BiSbS3 (C2) | GGA-PBEsol | minimum distance from Bi to its nearest neighbors: 2.629 Å | maximum distance from Bi to its first-shell neighbors: 2.860 Å
BiVSe4 (Cm) | PBE+D3(BJ) | minimum distance from Bi to its nearest neighbors: 2.881 Å | maximum distance from Bi to its first-shell neighbors: 2.937 Å
Bi2Sb2P3I3 (Cm) | PBE+D3(BJ) | minimum distance from Bi to its nearest neighbors: 2.648 Å | maximum distance from Bi to its first-shell neighbors: 2.676 Å
Ta2Nb2AsBi3 (C2) | LDA | minimum distance from Bi to its nearest neighbors: 2.760 Å | maximum distance from Bi to its first-shell neighbors: 2.881 Å